DFT results

rev-vdW-DF2 predicts that Al(CH3CH(CH2)CH3)(iPr-amd) adsorbed on Al/Co-terminated CoAl(110) (iPr-amd: N,N'-diisopropylacetamidinate) has a shortest adsorbate-to-substrate Al–Co bond distance of 2.35 angstrom, a shortest adsorbate-surface Al-Al bond length of 2.90 angstrom, a shortest adsorbate-to-substrate N–Al bond distance of 2.20 angstrom, a longest Al-C bond length in the adsorbate of 2.46 angstrom, a d_max(C-C) within the adsorbate of 1.53 angstrom and a d(C–H) in the adsorbate of 1.15 angstrom.
rev-vdW-DF2 gives AlCl3 on clean Co(0001) (undissociated, 1.19 molecules/nm²) (remark: at best metastable, as a reacted form is lower in r2SCAN+rVV10) a shortest Al(adsorbate)-Co(surface) bond length of 2.27 angstrom.